{"formula": "monoclinic Cs2KSc3Te6", "sg": "C2/m", "xc": "r2SCAN meta-GGA", "hole mass (harmonic mean over directions) [m_e]": 0.325}